compound & case & method & remark & result \\
\hline
amorphous In-Ga-Zn-O (In:Ga:Zn = 3:1:1) & In atom (bonded to 5 O; to 6 O without the defect; 2.21 Å from the defect) at an O vacancy (charge +2; the missing O was bonded to 3 In; nearest metals In at 2.2 Å, In at 2.5 Å, In at 3.1 Å, Ga at 3.5 Å and In at 3.5 Å) & HSE06 on r2SCAN geometries & such values missed their lab check, which had only other elements; a learned potential made the glass & nuclear quadrupole interaction constant C_Q(¹¹⁵In) -158 MHz \\
a-In-Ga-O (cation ratio In:Ga = 3:1) & In atom (bonded to 5 O; to 4 O without the defect; 3.88 Å from the defect) at an O vacancy holding two H (charge 0; as two H on metals; the missing O was bonded to 2 In and 2 Ga; nearest metals Ga at 1.8 Å, In at 2.3 Å, Ga at 2.5 Å, In at 2.6 Å and Ga at 3.5 Å) & HSE06 on r2SCAN geometries & such values missed their lab check, which had only other elements; a learned potential made the glass & nuclear quadrupole interaction constant C_Q(¹¹⁵In) -321 MHz \\
amorphous In-Ga-Zn oxide (In:Ga:Zn = 5:1:3) & In atom (bonded to 5 O; 2.64 Å from the defect) at an O vacancy holding two H (charge +2; as one H on metal and a hydroxyl; the missing O was bonded to 2 In and 2 Zn; nearest metals In at 1.9 Å, Zn at 2.1 Å, Zn at 2.2 Å, In at 2.6 Å and Zn at 3.7 Å) & HSE06 on r2SCAN geometries & such values missed their lab check, which had only other elements; a learned potential made the glass & nuclear quadrupole interaction constant C_Q(¹¹⁵In) 213 MHz \\
amorphous In-Ga-Zn-O (In:Ga:Zn = 2:3:1) & In atom (bonded to 5 O at 2.09 to 2.17 Å), quenched, defect-free, sample ID 8 & LAK on r2SCAN geometries & such values missed their lab check, which had only other elements; a learned potential made the glass & nuclear quadrupole interaction constant C_Q(¹¹⁵In) 120 MHz \\
a-In-Ga-O (cation ratio In:Ga = 1:1) & In atom (bonded to 5 O; 3.56 Å from the defect) at an O vacancy (charge +2; the missing O was bonded to 3 In and 1 Ga; nearest metals In at 2.1 Å, Ga at 2.2 Å, In at 2.3 Å, In at 2.6 Å and Ga at 3.4 Å) & DFT-r2SCAN & such values missed their lab check, which had only other elements; a learned potential made the glass & nuclear quadrupole interaction constant C_Q(¹¹⁵In) 77 MHz; quadrupolar asymmetry parameter η$_Q$ 0.79 \\
a-In-Zn-O (cation ratio In:Zn = 2:1) & In atom (bonded to 5 O; to 6 O without the defect; 2.61 Å from the defect) at interstitial H (charge -1; as a hydroxyl; nearest metals In at 2.5 Å, Zn at 2.5 Å, In at 2.6 Å, In at 2.7 Å and In at 3.0 Å) & HSE06 on r2SCAN geometries & such values missed their lab check, which had only other elements; a learned potential made the glass; it may ionize in a larger cell; metals trap two of the electrons, and in HSE06 such forms are almost never as stable as charge +1 & nuclear quadrupole interaction constant C_Q(¹¹⁵In) 266 MHz \\
amorphous In-Ga-Zn-O (In:Ga:Zn = 3:2:1) & In atom (bonded to 5 O; 3.96 Å from the defect) at an O vacancy (charge +2; the missing O was bonded to 1 In and 2 Ga; nearest metals Ga at 1.7 Å, In at 2.4 Å, Ga at 2.9 Å, Ga at 3.0 Å and In at 3.4 Å) & LAK on r2SCAN geometries & such values missed their lab check, which had only other elements; a learned potential made the glass; includes a lasting rearrangement of the glass & nuclear quadrupole interaction constant C_Q(¹¹⁵In) -185 MHz \\
amorphous In-Ga-Zn oxide (In:Ga:Zn = 2:1:1) & In atom (bonded to 6 O; 3.05 Å from the defect) at interstitial H (charge -1; as a hydroxyl; nearest metals Ga at 2.2 Å, Zn at 2.3 Å, In at 2.4 Å, In at 3.0 Å and In at 3.0 Å) & DFT-r2SCAN & such values missed their lab check, which had only other elements; a learned potential made the glass; it may ionize in a larger cell; metals trap two of the electrons, and in HSE06 such forms are almost never as stable as charge +1 & nuclear quadrupole interaction constant C_Q(¹¹⁵In) -141 MHz; quadrupolar asymmetry parameter η$_Q$ 0.81 \\
amorphous In-Ga oxide (In:Ga = 2:1) & In atom (bonded to 6 O at 2.16 to 2.39 Å), defect-free, quenched sample 8 & LAK on r2SCAN geometries & such values missed their lab check, which had only other elements; a learned potential made the glass & nuclear quadrupole interaction constant C_Q(¹¹⁵In) 185 MHz \\
amorphous In-Ga-Zn oxide (In:Ga:Zn = 5:1:6) & In atom (bonded to 5 O; 2.52 Å from the defect) at interstitial H (charge -1; as a hydroxyl; nearest metals Zn at 2.3 Å, In at 2.5 Å, Ga at 2.8 Å, In at 3.0 Å and Zn at 3.2 Å) & LAK on r2SCAN geometries & such values missed their lab check, which had only other elements; a learned potential made the glass; it may ionize in a larger cell; metals trap two of the electrons, and in HSE06 such forms are almost never as stable as charge +1; includes a lasting rearrangement of the glass; the sign means little, as η is near 1 & nuclear quadrupole interaction constant C_Q(¹¹⁵In) -229 MHz \\
a-In-Zn-O (cation ratio In:Zn = 1:2) & In atom (bonded to 6 O; 2.87 Å from the defect) at interstitial H (charge +1; as a hydroxyl; nearest metals Zn at 2.3 Å, In at 2.7 Å, Zn at 2.8 Å, In at 2.9 Å and Zn at 3.0 Å) & HSE06 on r2SCAN geometries & such values missed their lab check, which had only other elements; a learned potential made the glass; includes a lasting rearrangement of the glass & nuclear quadrupole interaction constant C_Q(¹¹⁵In) 173 MHz \\
amorphous form of In$_2$O$_3$ & In atom (bonded to 6 O at 2.13 to 2.27 Å), quenched, defect-free, sample ID 5 & r2SCAN with semicore states & such values missed their lab check, which had only other elements; a learned potential made the glass & nuclear quadrupole interaction constant C_Q(¹¹⁵In) 165 MHz \\
amorphous In-Ga-Zn oxide (In:Ga:Zn = 10:1:1) & In atom (bonded to 5 O; to 7 O without the defect; 2.84 Å from the defect) at interstitial H (charge -1; as H on metal; nearest metals In at 1.9 Å, In at 2.1 Å, Ga at 2.3 Å, Ga at 2.6 Å and In at 2.8 Å) & HSE06 on r2SCAN geometries & such values missed their lab check, which had only other elements; a learned potential made the glass; usually not the lowest form at this charge & nuclear quadrupole interaction constant C_Q(¹¹⁵In) 225 MHz \\
amorphous In-Ga-Zn-O (In:Ga:Zn = 3:1:2) & In atom (bonded to 5 O; 3.86 Å from the defect) at an O vacancy holding two H (charge 0; as two H on metals; the missing O was bonded to 4 In; nearest metals In at 2.1 Å, In at 2.2 Å, In at 2.5 Å, In at 2.5 Å and Ga at 3.6 Å) & DFT-r2SCAN & such values missed their lab check, which had only other elements; a learned potential made the glass & nuclear quadrupole interaction constant C_Q(¹¹⁵In) -184 MHz; quadrupolar asymmetry parameter η$_Q$ 0.84 \\
amorphous In-Zn oxide (In:Zn = 5:1) & In atom (bonded to 5 O at 2.03 to 2.26 Å), defect-free, quenched sample 6 & r2SCAN with semicore states & such values missed their lab check, which had only other elements; a learned potential made the glass & nuclear quadrupole interaction constant C_Q(¹¹⁵In) 154 MHz \\
amorphous In-Ga-Zn-O (In:Ga:Zn = 2:1:3) & In atom (with a share of the trapped electrons; neighbours O at 2.17, 2.21 and 2.23 Å; nearest metal Zn at 2.85 Å; 1.56 Å from the defect) at an O vacancy holding one H (charge -1; as H on metal; the missing O was bonded to 1 In and 3 Zn; nearest metals In at 1.6 Å, Zn at 2.0 Å, Zn at 2.0 Å, Zn at 2.2 Å and Zn at 3.1 Å) & HSE06 on r2SCAN geometries & such values missed their lab check, which had only other elements; a learned potential made the glass; it may ionize in a larger cell; metals trap two of the electrons, and in HSE06 such forms are almost never as stable as charge +1 & nuclear quadrupole interaction constant C_Q(¹¹⁵In) -246 MHz; quadrupolar asymmetry parameter η$_Q$ 0.64 \\
amorphous In-Zn oxide (In:Zn = 1:1) & In atom (bonded to 5 O; 3.23 Å from the defect) at interstitial H (charge -1; as a hydroxyl; nearest metals Zn at 2.5 Å, Zn at 2.6 Å, Zn at 2.7 Å, In at 2.9 Å and Zn at 3.2 Å) & LAK on r2SCAN geometries & such values missed their lab check, which had only other elements; a learned potential made the glass; it may ionize in a larger cell; metals trap two of the electrons, and in HSE06 such forms are almost never as stable as charge +1 & nuclear quadrupole interaction constant C_Q(¹¹⁵In) 222 MHz \\
amorphous In-Ga-Zn oxide (In:Ga:Zn = 4:1:1) & In atom (bonded to 5 O at 2.05 to 2.50 Å), defect-free, quenched sample 6 & r2SCAN with semicore states & such values missed their lab check, which had only other elements; a learned potential made the glass & nuclear quadrupole interaction constant C_Q(¹¹⁵In) -330 MHz \\
amorphous InGaZnO4 & In atom (bonded to 5 O; 2.73 Å from the defect) at an O vacancy with one H 2.7 Å away (charge -1; as H on metal; the missing O was bonded to 1 In and 3 Zn; the metals nearest to the vacant site are In at 1.4 Å, Zn at 2.2 Å, Zn at 2.4 Å, Zn at 3.0 Å and In at 3.2 Å) & HSE06 on r2SCAN geometries & such values missed their lab check, which had only other elements; a learned potential made the glass; metals trap two of the electrons, and in HSE06 such forms are almost never as stable as charge +1; includes a lasting rearrangement of the glass & nuclear quadrupole interaction constant C_Q(¹¹⁵In) 286 MHz \\
a-In-Ga-O (cation ratio In:Ga = 1:2) & In atom (bonded to 5 O and 1 H; to 6 O without the defect; 1.92 Å from the defect) at an O vacancy holding two H (charge 0; as two H on metals; the missing O was bonded to 1 In and 2 Ga; nearest metals Ga at 2.0 Å, Ga at 2.2 Å, In at 2.3 Å, Ga at 2.8 Å and Ga at 3.5 Å) & HSE06 on r2SCAN geometries & such values missed their lab check, which had only other elements; a learned potential made the glass; the sign means little, as η is near 1 & nuclear quadrupole interaction constant C_Q(¹¹⁵In) -189 MHz \\
amorphous In-Ga-Zn-O (In:Ga:Zn = 1:4:1) & In atom (with a share of the trapped electrons; neighbours O at 2.14, 2.19, 2.25 and 2.58 Å; H at 2.10 Å; nearest metal Ga at 2.63 Å; 1.72 Å from the defect) at an O vacancy holding one H (charge -1; as H on metal; the missing O was bonded to 1 In and 2 Ga; nearest metals In at 1.7 Å, Ga at 1.9 Å, Ga at 1.9 Å, Ga at 3.2 Å and Ga at 3.6 Å) & HSE06 on r2SCAN geometries & such values missed their lab check, which had only other elements; a learned potential made the glass; metals trap two of the electrons, and in HSE06 such forms are almost never as stable as charge +1 & nuclear quadrupole interaction constant C_Q(¹¹⁵In) 232 MHz; quadrupolar asymmetry parameter η$_Q$ 0.68 \\